Computed values

Q: What does ωB97M-V//r²SCAN+rVV10 give for H2 adsorbed on amorphous SiO₂ with 4.1 OH per nm² after the reaction O-H* + Ru(EtCp)(NC4H4) → O-Ru(EtCp)* + pyrrole (slab cell with a surface area of 1.45 nm²) (remark: not checked against measurements; one patch of a glass that a learned potential made; the precursor's own reaction is doubtful; the slab has a lower form)?
A: The molecular adsorption energy, E(surface + molecule) − E(surface) − E(molecule) is -0.45 eV.

Task: estimate the rev-vdW-DF2//r²SCAN+rVV10 result for H2 adsorbed on TiN(111), with a full layer of O in the places of the next N, and H on one O in three, carrying the product of Ru(chd)(CO)3 → Ru(chd)(CO)2* + CO (0.93 nm² cell) (remark: not checked against measurements).
Answer: molecular adsorption energy, E(surface + molecule) − E(surface) − E(molecule) -0.12 eV